Computed values

Crystal  System  Method  Remark  Average length of the bonds undergoing the stretching vibration [angstrom]
a-SiO₂ surface at a coverage of 4.1 OH/nm²  band of the O-C stretch of CH3 bonded to O (3 modes per cell) at the reacting site after the step O-H* + Si(nPr)(OMe)3 → O-Si(nPr)(OMe)2* + MeOH, 1.5 nm² per periodic cell  rev-vdW-DF2  one small patch, and a learned potential made the glass; the product may have lower forms  1.444